Crystal  Symmetry  System  Theory  Result
VCuI$_2$F  No. 10  on the lattice of VCuBr2F  PBEsol  average nearest-neighbour interatomic distance 2.352 Å; mean distance d$_{avg}$ of the 4 nearest atoms from the I site 2.632 Å
TaWS4  P-6m2  +1% biaxial strain in the (0001) plane, other dimensions held  PBE+D3(BJ)  average nearest-neighbour interatomic distance 2.443 Å; shortest S–neighbor distance in the first coordination shell 2.429 Å; maximum distance from S to its first-shell neighbors 2.457 Å
Hf$_2$Zr$_3$NbN$_6$  No. 156  +1.2% shear strain between [1-100] and [0001]  PBEsol  average nearest-neighbour interatomic distance 2.231 Å; shortest Hf–neighbor distance in the first coordination shell 2.215 Å; maximum distance from Hf to its first-shell neighbors 2.303 Å
CaZn$_2$  No. 191  +2% biaxial strain in the (0001) plane, other dimensions held  r2SCAN  average nearest-neighbour interatomic distance 2.819 Å; shortest Zn–neighbor distance in the first coordination shell 2.613 Å; maximum distance from Zn to its first-shell neighbors 2.613 Å